Computed values

At the PET-OMAD-S (machine-learned potential) level, an As-on-Te substitution (site 2 of 2) in Ge$_{4}$SeTe$_{3}$ (Cm, no. 8) (1 of 9 replaced) shows a substitution energy of 0.36 eV.